Calculated properties

Within DFT-PBEsol, Ti substituting for Ta in TaIr5Al4 in P4/mmm (1 in 4) (remark: doubtful) is found to have a density of states within about 0.4 eV of the Fermi level of 0.234 states/eV per atom.